DFT results

r²SCAN predicts that the (1-11) surface of Zn6VO4(PO4)3 [P1] has a surface energy of 0.64 J/m2. the study of a defect (r2SCAN, against HSE06's band edges) predicts that P_O in hexagonal Zn2Mo3O8 [P6_3mc] has a defect's formation energy in mid-gap, under the growth that favours it of 2.21 eV. RPBE predicts that a tetragonal Ti4SnSb(001) slab [I4mm] has an adsorption energy of H by RPBE of 0.29 eV, an adsorption energy of OH by RPBE of -1.08 eV and an adsorption energy of H less that of OH by RPBE of 1.37 eV. r2SCAN+rVV10 gives rhombohedral K2Ca2(CO3)3 [R3] a shear modulus of 20 GPa and a Young's modulus of 53 GPa. HSE06 gives tetragonal MgZnSi2P4 [I-4] a volume of 20.0 Å³/atom. HSE06 gives tetragonal BiGa2Se4 [P4/nnc] a theoretical band gap of 2.84 eV. HSE06 gives double perovskite La2FeCrO6 [P2_1/c] a theoretical least direct gap of 3.18 eV, a density of 6.71 g/cm³ and an energy above competing phases of 10 meV/atom. PBEsol gives tetragonal Ga2GeTe [I-42d] a volume of 26.3 Å³/atom.